Relaxed structures from a DFT study of S on As's site next to Sn on Ga's site in GaAs (F-43m)

They can include metastable forms and reference structures, such as a clean host or a free molecule. Learned potentials proposed many of the starting structures, and made any amorphous part.

A periodic cell (As127Ga127SSn, charge +2), relaxed in HSE06:
256
Lattice="-11.3671 11.3671 11.3671 11.3671 -11.3671 11.3671 11.3671 11.3671 -11.3671" pbc="T T T"
Sn 11.345 11.344 -11.343
Ga 11.332 8.489 -8.488
Ga 8.489 11.332 -8.489
As 7.102 7.102 -7.101
As 12.796 7.097 -7.097
As 9.946 9.946 -7.089
As 7.097 12.796 -7.097
Ga 5.68 5.68 -5.68
Ga 11.361 5.677 -5.677
Ga 8.515 8.515 -5.67
Ga 5.677 11.361 -5.677
Ga 11.366 11.366 -5.661
As 7.109 4.265 -4.264
As 12.788 4.262 -4.262
As 4.265 7.109 -4.264
As 9.947 7.103 -4.259
As 7.103 9.946 -4.259
As 4.262 12.788 -4.262
Ga 17.032 2.853 -2.852
Ga 2.853 17.032 -2.852
Ga 5.708 2.84 -2.84
Ga 11.368 2.841 -2.841
Ga 2.84 5.708 -2.84
Ga 8.527 5.682 -2.836
Ga 14.204 5.686 -2.843
Ga 5.682 8.527 -2.837
Ga 11.365 8.524 -2.836
Ga 2.841 11.368 -2.841
Ga 8.524 11.364 -2.836
Ga 5.686 14.204 -2.843
S 1.463 1.464 -1.463
As 7.118 1.422 -1.421
As 12.787 1.421 -1.42
As 18.449 1.424 -1.423
As 4.266 4.266 -1.443
As 9.95 4.264 -1.42
As 15.624 4.266 -1.42
As 1.421 7.118 -1.421
As 7.101 7.101 -1.421
As 12.787 7.105 -1.42
As 4.264 9.95 -1.42
As 9.944 9.944 -1.419
As 1.421 12.787 -1.42
As 7.105 12.787 -1.42
As 4.266 15.623 -1.42
As 1.423 18.448 -1.423
Ga 5.714 0.001 0
Ga 11.37 -0.001 0.002
Ga 17.028 -0.001 0.002
Ga 8.537 2.845 0.004
Ga 14.203 2.845 -0.001
Ga 2.899 2.899 0.045
Ga 19.836 2.883 -0.031
Ga 0 5.714 0
Ga 5.688 5.688 0.011
Ga 11.369 5.685 0.001
Ga 2.845 8.537 0.003
Ga 8.524 8.524 0.003
Ga -0.001 11.369 0.002
Ga 5.685 11.369 0.001
Ga 2.845 14.203 -0.001
Ga -0.001 17.028 0.002
Ga 2.883 19.836 -0.031
As 7.113 -1.423 1.423
As 12.787 -1.423 1.424
As 18.456 -1.421 1.422
As 4.269 1.409 1.414
As 9.95 1.42 1.421
As 15.622 1.422 1.423
As 1.409 4.27 1.414
As 7.109 4.264 1.419
As 12.788 4.266 1.423
As -1.423 7.113 1.424
As 4.264 7.11 1.419
As 9.947 7.104 1.42
As 7.104 9.947 1.42
As 1.42 9.95 1.421
As -1.423 12.786 1.424
As 4.266 12.788 1.423
As 1.422 15.622 1.423
As -1.421 18.456 1.422
As 1.522 -1.494 1.494
As -1.494 1.522 1.494
Ga 5.693 -2.841 2.842
Ga 11.365 -2.843 2.844
Ga 8.532 0.004 2.843
Ga 14.203 -0.003 2.844
Ga 11.371 2.841 2.84
Ga 17.04 2.841 2.841
Ga 5.692 2.858 2.847
Ga -2.841 5.693 2.842
Ga 2.858 5.692 2.847
Ga 8.53 5.687 2.843
Ga 14.211 5.686 2.842
Ga 0.004 8.532 2.843
Ga 5.687 8.53 2.843
Ga 11.371 8.524 2.836
Ga -2.843 11.365 2.844
Ga 2.841 11.371 2.84
Ga 8.524 11.371 2.835
Ga -0.003 14.203 2.844
Ga 5.686 14.211 2.842
Ga 2.841 17.04 2.841
Ga 17.038 -2.852 2.852
Ga 2.883 0.031 2.898
Ga 0.031 2.883 2.898
Ga -2.852 17.037 2.853
As 7.107 -4.263 4.263
As 12.789 -4.266 4.266
As 4.279 -1.428 4.279
As 9.947 -1.42 4.263
As 15.626 -1.421 4.264
As 1.424 1.424 4.286
As 7.103 1.421 4.259
As 12.787 1.421 4.262
As -1.428 4.279 4.279
As 4.264 4.264 4.266
As 9.946 4.259 4.258
As 15.628 4.264 4.264
As -4.263 7.107 4.263
As 1.421 7.103 4.259
As 7.104 7.104 4.261
As 12.788 7.109 4.265
As -1.42 9.948 4.263
As 4.259 9.946 4.258
As 9.944 9.944 4.255
As -4.266 12.789 4.267
As 1.421 12.787 4.263
As 7.109 12.788 4.265
As -1.421 15.626 4.265
As 4.264 15.628 4.264
Ga 5.68 -5.679 5.679
Ga 11.356 -5.679 5.68
Ga 2.841 -2.841 5.695
Ga 8.524 -2.837 5.68
Ga 14.204 -2.84 5.685
Ga 5.695 0.006 5.696
Ga 11.366 0.002 5.683
Ga -2.841 2.841 5.695
Ga 8.526 2.844 5.682
Ga 14.21 2.837 5.681
Ga 2.853 2.853 5.703
Ga -5.679 5.68 5.679
Ga 0.006 5.695 5.696
Ga 5.689 5.689 5.688
Ga 11.373 5.672 5.673
Ga -2.837 8.524 5.681
Ga 2.844 8.526 5.682
Ga 8.526 8.526 5.674
Ga -5.68 11.356 5.68
Ga 0.002 11.366 5.683
Ga 5.672 11.373 5.673
Ga -2.84 14.204 5.685
Ga 2.837 14.21 5.681
As 7.101 -7.103 7.103
As 12.81 -7.101 7.102
As 4.264 -4.263 7.107
As 9.948 -4.258 7.104
As 1.422 -1.422 7.112
As 7.11 -1.421 7.108
As 12.788 -1.417 7.104
As -1.422 1.422 7.112
As 4.266 1.421 7.111
As 9.944 1.421 7.102
As -4.263 4.264 7.107
As 1.421 4.266 7.111
As 7.104 4.261 7.104
As 12.788 4.257 7.101
As -7.103 7.101 7.103
As -1.421 7.11 7.109
As 4.261 7.104 7.104
As 9.939 7.088 7.089
As -4.258 9.948 7.104
As 1.421 9.944 7.102
As 7.089 9.939 7.089
As 12.776 9.953 7.098
As -7.102 12.81 7.102
As -1.417 12.788 7.104
As 4.257 12.788 7.101
As 9.953 12.776 7.098
Ga 11.322 -8.468 8.469
Ga 8.521 -5.675 8.51
Ga 5.686 -2.841 8.524
Ga 11.364 -2.83 8.523
Ga 2.844 0.001 8.531
Ga 8.527 0.004 8.527
Ga 0.001 2.845 8.531
Ga 5.686 2.843 8.531
Ga 11.368 2.836 8.523
Ga -2.841 5.686 8.524
Ga 2.843 5.686 8.531
Ga 8.526 5.673 8.527
Ga -5.675 8.521 8.51
Ga 0.004 8.527 8.527
Ga 5.673 8.526 8.527
Ga 11.398 8.47 8.485
Ga -8.469 11.323 8.469
Ga -2.83 11.364 8.523
Ga 2.836 11.368 8.523
Ga 8.47 11.398 8.485
As 9.874 9.874 9.847
As 7.109 -4.264 9.947
As 4.266 -1.423 9.946
As 9.946 -1.417 9.947
As 1.421 1.421 9.947
As 7.105 1.42 9.947
As -1.423 4.266 9.946
As 4.262 4.262 9.947
As 9.945 4.255 9.945
As -4.265 7.109 9.947
As 1.421 7.105 9.947
As 7.098 7.097 9.939
As -1.417 9.946 9.947
As 4.255 9.945 9.945
As 9.953 -7.097 9.958
As -7.098 9.953 9.959
Ga 5.671 -5.672 11.361
Ga 2.841 -2.84 11.364
Ga 8.524 -2.835 11.364
Ga -0.001 -0.001 11.365
Ga 5.684 0 11.365
Ga -2.84 2.841 11.364
Ga 2.841 2.841 11.367
Ga 8.524 2.836 11.37
Ga -5.672 5.671 11.361
Ga 0 5.685 11.365
Ga 5.677 5.677 11.373
Ga -2.835 8.524 11.364
Ga 2.836 8.524 11.37
Ga 8.489 8.489 11.403
As 7.088 -7.088 12.796
As 4.259 -4.257 12.789
As 1.42 -1.421 12.784
As 7.104 -1.419 12.788
As -1.421 1.42 12.784
As 4.263 1.421 12.785
As -4.257 4.259 12.789
As 1.421 4.264 12.785
As 7.103 4.259 12.788
As -7.088 7.088 12.795
As -1.419 7.104 12.788
As 4.259 7.103 12.788
Ga 5.687 -2.843 14.204
Ga 2.845 -0.003 14.198
Ga -0.003 2.845 14.197
Ga 5.682 2.837 14.207
Ga -2.843 5.687 14.204
Ga 2.837 5.682 14.207
As 4.264 -1.419 15.625
As 1.422 1.422 15.616
As -1.419 4.264 15.625
As 4.265 4.265 15.626
Ga 2.858 -2.846 17.043
Ga 0.001 0.001 17.02
Ga 2.84 2.84 17.027
Ga -2.846 2.858 17.043

A periodic cell (As127Ga127SSn), relaxed in HSE06:
256
Lattice="-11.3671 11.3671 11.3671 11.3671 -11.3671 11.3671 11.3671 11.3671 -11.3671" pbc="T T T"
As 12.767 9.865 -9.865
As 9.864 12.767 -9.864
Ga 11.343 8.473 -8.473
Ga 8.472 11.343 -8.472
As 7.105 7.105 -7.105
As 12.791 7.073 -7.073
As 9.934 9.934 -7.084
As 7.072 12.791 -7.072
Ga 5.688 5.688 -5.688
Ga 11.372 5.663 -5.663
Ga 8.519 8.519 -5.669
Ga 14.212 8.519 -5.679
Ga 5.662 11.372 -5.662
Ga 11.363 11.363 -5.679
Ga 8.519 14.211 -5.68
As 7.123 4.273 -4.273
As 4.273 7.123 -4.273
As 9.953 7.102 -4.258
As 7.102 9.953 -4.258
As 12.792 4.248 -4.248
As 4.248 12.792 -4.248
Ga 5.704 2.857 -2.857
Ga 2.857 5.704 -2.857
Ga 11.367 2.834 -2.834
Ga 17.054 2.835 -2.835
Ga 8.537 5.688 -2.839
Ga 14.211 5.68 -2.838
Ga 5.688 8.537 -2.839
Ga 11.372 8.526 -2.84
Ga 2.834 11.367 -2.834
Ga 8.526 11.372 -2.84
Ga 5.68 14.211 -2.838
Ga 2.835 17.054 -2.835
S 2.016 2.015 -2.016
As 7.106 1.426 -1.426
As 12.792 1.419 -1.419
As 18.473 1.414 -1.414
As 4.349 4.349 -1.438
As 9.949 4.261 -1.416
As 15.633 4.26 -1.418
As 1.426 7.106 -1.426
As 7.14 7.14 -1.426
As 12.79 7.103 -1.419
As 4.262 9.949 -1.416
As 9.958 9.958 -1.422
As 1.419 12.792 -1.419
As 7.103 12.79 -1.419
As 4.26 15.633 -1.418
As 1.414 18.473 -1.414
Sn 0.189 0.19 -0.189
Ga 5.686 0.006 -0.006
Ga 11.366 0.005 -0.005
Ga 17.046 -0.004 0.004
Ga 8.525 2.844 0.002
Ga 14.209 2.845 0.004
Ga 19.885 2.82 0.033
Ga 2.935 2.935 -0.043
Ga 0.006 5.686 -0.006
Ga 5.739 5.739 0.002
Ga 11.369 5.685 0.004
Ga 2.844 8.525 0.002
Ga 8.547 8.547 0.005
Ga 0.005 11.366 -0.005
Ga 5.685 11.369 0.004
Ga 2.845 14.209 0.004
Ga -0.004 17.046 0.004
Ga 2.82 19.885 0.033
As 7.099 -1.419 1.419
As 12.79 -1.409 1.409
As 18.451 -1.433 1.433
As 4.222 1.402 1.393
As 9.945 1.421 1.42
As 15.629 1.424 1.423
As 1.402 4.222 1.393
As 7.104 4.265 1.421
As 12.789 4.268 1.428
As -1.418 7.099 1.419
As 4.265 7.104 1.421
As 9.948 7.106 1.426
As 1.421 9.945 1.42
As 7.106 9.948 1.426
As -1.409 12.79 1.409
As 4.268 12.789 1.428
As 1.424 15.629 1.423
As -1.433 18.451 1.433
Ga 5.683 -2.843 2.843
Ga 11.362 -2.82 2.82
Ga 17.036 -2.848 2.848
Ga 2.82 -0.034 2.849
Ga 8.521 0.002 2.84
Ga 14.207 0.004 2.842
Ga -0.033 2.82 2.849
Ga 5.658 2.838 2.819
Ga 11.367 2.842 2.841
Ga 17.047 2.844 2.848
Ga -2.843 5.683 2.843
Ga 2.838 5.658 2.819
Ga 8.527 5.681 2.845
Ga 0.002 8.521 2.84
Ga 5.681 8.527 2.845
Ga 11.369 8.528 2.846
Ga -2.82 11.362 2.82
Ga 2.842 11.367 2.841
Ga 8.528 11.369 2.846
Ga 0.005 14.207 2.842
Ga -2.848 17.036 2.848
Ga 2.844 17.047 2.848
Ga 14.208 5.694 2.851
Ga 5.694 14.208 2.851
As 12.793 -4.227 4.227
As 7.089 1.423 4.247
As 1.423 7.089 4.247
As -4.227 12.793 4.227
As 7.106 -4.263 4.263
As 4.268 -1.423 4.269
As 9.942 -1.419 4.261
As 15.625 -1.414 4.265
As 1.414 1.414 4.261
As 12.786 1.423 4.264
As -1.423 4.268 4.269
As 4.255 4.255 4.257
As 9.948 4.261 4.263
As 15.626 4.268 4.268
As -4.263 7.105 4.263
As 7.104 7.104 4.262
As 12.79 7.12 4.278
As -1.419 9.941 4.261
As 4.261 9.948 4.262
As 9.949 9.948 4.268
As 1.423 12.786 4.264
As 7.12 12.79 4.278
As -1.414 15.625 4.265
As 4.268 15.626 4.268
Ga 11.365 -5.628 5.628
Ga -5.628 11.365 5.628
Ga 5.69 -5.687 5.687
Ga 8.522 -2.841 5.686
Ga 14.206 -2.83 5.679
Ga 5.684 0 5.684
Ga 11.363 0.002 5.682
Ga 2.835 2.835 5.68
Ga 8.516 2.841 5.674
Ga 14.205 2.844 5.687
Ga -5.687 5.69 5.687
Ga 0 5.684 5.684
Ga 5.68 5.68 5.678
Ga 11.367 5.683 5.683
Ga -2.84 8.522 5.686
Ga 2.841 8.516 5.674
Ga 8.524 8.524 5.684
Ga 0.002 11.363 5.682
Ga 5.683 11.367 5.683
Ga -2.83 14.206 5.679
Ga 2.844 14.205 5.687
As 12.805 -7.018 7.018
As -7.018 12.805 7.018
As 7.11 -7.112 7.112
As 4.268 -4.268 7.109
As 9.946 -4.263 7.102
As 1.424 -1.423 7.105
As 7.105 -1.419 7.106
As 12.784 -1.418 7.106
As -1.423 1.424 7.105
As 4.26 1.419 7.102
As 9.94 1.422 7.099
As -4.268 4.268 7.108
As 1.419 4.26 7.102
As 7.099 4.259 7.099
As 12.786 4.265 7.107
As -7.112 7.11 7.112
As -1.419 7.105 7.106
As 4.259 7.099 7.099
As 9.944 7.098 7.099
As -4.263 9.946 7.102
As 1.422 9.94 7.099
As 7.098 9.944 7.099
As -1.418 12.784 7.106
As 4.265 12.786 7.107
Ga 11.41 -8.432 8.432
Ga -8.432 11.41 8.432
Ga 8.548 -5.709 8.529
Ga 5.694 -2.851 8.526
Ga 11.365 -2.842 8.523
Ga 2.845 -0.004 8.525
Ga 8.526 0 8.525
Ga -0.004 2.845 8.525
Ga 5.68 2.838 8.523
Ga 11.363 2.842 8.522
Ga -2.851 5.694 8.526
Ga 2.838 5.68 8.523
Ga 8.519 5.68 8.523
Ga -5.709 8.548 8.529
Ga 0 8.526 8.525
Ga 5.68 8.519 8.523
Ga 11.334 8.518 8.547
Ga 8.518 11.334 8.547
Ga -2.842 11.365 8.523
Ga 2.842 11.363 8.522
As 7.12 -4.278 9.944
As 4.268 -1.428 9.945
As 9.947 -1.422 9.946
As 1.419 1.419 9.943
As 7.103 1.419 9.944
As 4.248 4.248 9.943
As -1.427 4.268 9.945
As 9.944 4.262 9.943
As -4.278 7.12 9.944
As 1.419 7.103 9.944
As 7.073 7.073 9.943
As -1.422 9.947 9.946
As 4.262 9.944 9.943
As 9.974 -7.145 9.965
As 9.865 9.865 9.968
As -7.145 9.974 9.965
Ga 5.683 -5.683 11.367
Ga 2.842 -2.841 11.368
Ga 8.528 -2.846 11.365
Ga 0.005 0.005 11.369
Ga 5.685 -0.004 11.366
Ga -2.841 2.842 11.368
Ga 2.834 2.834 11.367
Ga 8.526 2.84 11.363
Ga -5.683 5.683 11.367
Ga -0.004 5.685 11.366
Ga 5.663 5.663 11.363
Ga -2.846 8.528 11.365
Ga 2.84 8.526 11.363
Ga 8.473 8.473 11.392
As 7.098 -7.099 12.79
As 4.261 -4.262 12.786
As 1.421 -1.42 12.789
As 7.106 -1.426 12.786
As -1.42 1.421 12.789
As 4.262 1.417 12.785
As -4.262 4.261 12.786
As 1.417 4.262 12.786
As 7.102 4.258 12.781
As -7.099 7.098 12.79
As -1.426 7.106 12.786
As 4.258 7.102 12.781
Ga 5.681 -2.845 14.208
Ga 2.844 -0.002 14.209
Ga -0.002 2.844 14.209
Ga 5.688 2.839 14.197
Ga -2.845 5.681 14.208
Ga 2.839 5.688 14.197
As 4.265 -1.421 15.63
As 1.426 1.426 15.628
As -1.421 4.265 15.63
As 4.273 4.273 15.611
Ga 0.006 0.006 17.048
Ga 2.857 2.857 17.03
Ga 2.838 -2.819 17.076
Ga -2.819 2.838 17.076
As 1.402 -1.393 18.512
As -1.393 1.402 18.512

A periodic cell (As127Ga127SSn, charge +2), relaxed in DD-r2SCAN (8.6% exact exchange):
256
Lattice="-11.3151 11.3151 11.3151 11.3151 -11.3151 11.3151 11.3151 11.3151 -11.3151" pbc="T T T"
Sn 11.291 11.292 -11.291
Ga 11.28 8.449 -8.448
Ga 8.448 11.28 -8.448
As 7.068 7.069 -7.069
As 12.736 7.064 -7.063
As 9.899 9.9 -7.056
As 7.063 12.737 -7.063
Ga 5.654 5.654 -5.654
Ga 11.308 5.65 -5.65
Ga 5.65 11.309 -5.65
Ga 8.475 8.476 -5.644
Ga 11.313 11.314 -5.635
As 7.076 4.245 -4.245
As 12.729 4.242 -4.242
As 18.383 4.245 -4.244
As 4.244 7.076 -4.245
As 9.9 7.07 -4.239
As 7.07 9.901 -4.239
As 4.242 12.729 -4.242
As 4.244 18.383 -4.244
Ga 5.681 2.827 -2.827
Ga 11.315 2.828 -2.827
Ga 16.953 2.839 -2.839
Ga 2.827 5.682 -2.827
Ga 8.488 5.656 -2.823
Ga 14.138 5.66 -2.83
Ga 5.655 8.488 -2.823
Ga 11.312 8.484 -2.823
Ga 2.827 11.315 -2.827
Ga 8.484 11.312 -2.823
Ga 5.659 14.138 -2.83
Ga 2.839 16.954 -2.839
S 1.462 1.463 -1.463
As 7.085 1.415 -1.415
As 12.728 1.414 -1.413
As 18.364 1.417 -1.417
As 4.246 4.247 -1.436
As 9.904 4.244 -1.414
As 15.551 4.247 -1.414
As 1.414 7.085 -1.415
As 7.068 7.069 -1.414
As 12.728 7.072 -1.413
As 4.243 9.904 -1.414
As 9.897 9.898 -1.412
As 1.413 12.728 -1.413
As 7.072 12.729 -1.413
As 4.246 15.552 -1.414
As 1.416 18.364 -1.417
Ga 5.687 0.001 0
Ga 11.316 -0.001 0.002
Ga 16.95 -0.002 0.002
Ga 8.497 2.831 0.004
Ga 14.137 2.831 -0.001
Ga 2.887 2.887 0.045
Ga 19.744 2.87 -0.03
Ga 0 5.687 0
Ga 5.662 5.662 0.011
Ga 11.316 5.658 0.001
Ga 2.831 8.498 0.004
Ga 8.484 8.485 0.003
Ga -0.002 11.317 0.002
Ga 5.658 11.317 0.001
Ga 11.313 11.314 -0.002
Ga 2.831 14.138 -0.001
Ga -0.002 16.95 0.002
Ga 2.87 19.744 -0.03
As 7.079 -1.417 1.417
As 12.727 -1.417 1.417
As 18.371 -1.415 1.415
As 4.249 1.402 1.408
As 9.904 1.413 1.415
As 15.55 1.415 1.416
As 1.402 4.249 1.408
As 7.076 4.244 1.413
As 12.729 4.246 1.417
As -1.417 7.08 1.417
As 4.243 7.077 1.413
As 9.901 7.072 1.414
As 1.413 9.904 1.415
As 7.071 9.901 1.414
As -1.418 12.728 1.417
As 4.245 12.729 1.417
As 1.415 15.55 1.416
As -1.416 18.371 1.415
As 1.516 -1.49 1.49
As -1.491 1.517 1.49
Ga 5.667 -2.829 2.829
Ga 11.312 -2.83 2.831
Ga 16.959 -2.839 2.839
Ga 8.492 0.003 2.83
Ga 14.137 -0.003 2.831
Ga 5.665 2.844 2.834
Ga 11.318 2.827 2.827
Ga 16.961 2.828 2.828
Ga -2.829 5.667 2.829
Ga 2.844 5.666 2.834
Ga 8.491 5.661 2.83
Ga 14.145 5.659 2.829
Ga 0.003 8.493 2.83
Ga 5.66 8.491 2.83
Ga 11.318 8.485 2.823
Ga -2.831 11.312 2.831
Ga 2.827 11.318 2.827
Ga 8.484 11.318 2.823
Ga -0.003 14.138 2.831
Ga 5.659 14.145 2.829
Ga -2.84 16.959 2.839
Ga 2.827 16.961 2.828
Ga 2.87 0.03 2.886
Ga 0.03 2.871 2.886
As 7.074 -4.244 4.244
As 12.729 -4.246 4.247
As 9.901 -1.414 4.244
As 15.554 -1.414 4.245
As 7.069 1.414 4.239
As 12.728 1.414 4.243
As 4.244 4.245 4.247
As 9.9 4.239 4.238
As 15.555 4.244 4.245
As -4.244 7.074 4.244
As 1.413 7.07 4.239
As 7.071 7.071 4.241
As 12.728 7.076 4.246
As -1.414 9.902 4.244
As 4.238 9.9 4.238
As 9.898 9.898 4.235
As -4.247 12.73 4.247
As 1.413 12.729 4.243
As 7.075 12.729 4.246
As -1.415 15.555 4.245
As 4.244 15.556 4.244
As 4.26 -1.422 4.261
As 1.416 1.417 4.266
As -1.422 4.26 4.261
Ga 11.32 5.645 5.646
Ga 8.486 8.486 5.648
Ga 5.644 11.321 5.646
Ga 5.653 -5.653 5.653
Ga 11.303 -5.653 5.653
Ga 2.827 -2.828 5.669
Ga 8.485 -2.824 5.655
Ga 14.138 -2.827 5.659
Ga 5.668 0.006 5.671
Ga 11.314 0.002 5.657
Ga -2.829 2.828 5.669
Ga 2.839 2.839 5.677
Ga 8.486 2.83 5.656
Ga 14.144 2.823 5.655
Ga -5.653 5.653 5.653
Ga 0.005 5.669 5.671
Ga 5.662 5.662 5.662
Ga -2.825 8.485 5.655
Ga 2.83 8.487 5.656
Ga -5.653 11.304 5.653
Ga 0.001 11.314 5.657
Ga -2.828 14.139 5.659
Ga 2.823 14.145 5.655
As 12.751 -7.068 7.068
As 4.244 -4.244 7.074
As 9.902 -4.238 7.071
As 1.415 -1.416 7.08
As 7.077 -1.415 7.077
As 12.728 -1.411 7.071
As -1.417 1.415 7.08
As 4.246 1.414 7.079
As 9.898 1.414 7.069
As -4.245 4.244 7.074
As 1.414 4.247 7.079
As 7.07 4.241 7.071
As 12.729 4.237 7.069
As -1.415 7.077 7.077
As 4.24 7.071 7.071
As 9.893 7.055 7.055
As -4.239 9.902 7.071
As 1.414 9.899 7.069
As 7.054 9.893 7.055
As 12.717 9.907 7.066
As -1.412 12.729 7.071
As 4.236 12.729 7.069
As 9.907 12.717 7.066
As -7.069 12.751 7.068
Ga 11.27 -8.428 8.428
Ga 11.345 8.429 8.445
Ga -8.428 11.27 8.428
Ga 8.429 11.345 8.445
Ga 8.481 -5.649 8.471
Ga 5.659 -2.828 8.485
Ga 11.311 -2.817 8.484
Ga 2.831 0.001 8.492
Ga 8.488 0.003 8.488
Ga 0 2.831 8.492
Ga 5.66 2.83 8.492
Ga 11.315 2.823 8.484
Ga 8.486 5.646 8.488
Ga -2.829 5.659 8.485
Ga 2.829 5.66 8.492
Ga -5.65 8.482 8.471
Ga 0.003 8.488 8.488
Ga 5.646 8.487 8.488
Ga -2.818 11.312 8.484
Ga 2.822 11.316 8.484
As 9.824 9.825 9.798
As 9.907 -7.066 9.913
As 7.075 -4.245 9.901
As 4.245 -1.417 9.901
As 9.9 -1.411 9.902
As 1.413 1.414 9.902
As 7.072 1.414 9.902
As -1.417 4.246 9.901
As 4.242 4.242 9.901
As 9.898 4.235 9.9
As -4.246 7.076 9.901
As 1.413 7.072 9.902
As 7.063 7.064 9.893
As -7.066 9.907 9.913
As -1.411 9.9 9.902
As 4.235 9.899 9.9
Ga 5.644 -5.646 11.309
Ga 2.827 -2.827 11.312
Ga 8.484 -2.823 11.312
Ga 5.658 -0.001 11.313
Ga -2.827 2.827 11.312
Ga 2.827 2.828 11.315
Ga 8.484 2.823 11.318
Ga -5.647 5.645 11.309
Ga -0.001 5.658 11.313
Ga 5.65 5.65 11.321
Ga 8.448 8.449 11.35
Ga -2.823 8.485 11.312
Ga 2.822 8.484 11.318
As 7.054 -7.055 12.737
As 4.238 -4.238 12.73
As 1.413 -1.415 12.726
As 7.071 -1.413 12.729
As -1.415 1.413 12.726
As 4.243 1.414 12.726
As -4.238 4.239 12.73
As 1.413 4.244 12.726
As 7.07 4.239 12.73
As -7.055 7.055 12.737
As -1.414 7.072 12.729
As 4.239 7.07 12.73
Ga 5.66 -2.83 14.139
Ga 2.831 -0.003 14.133
Ga -0.004 2.831 14.133
Ga 5.655 2.824 14.142
Ga -2.831 5.661 14.139
Ga 2.823 5.656 14.142
As 1.414 1.415 15.545
As 4.244 -1.413 15.554
As -1.413 4.244 15.554
As 4.244 4.245 15.554
Ga 0 0.001 16.943
Ga 2.827 2.827 16.949
Ga 2.844 -2.834 16.965
Ga -2.834 2.844 16.965
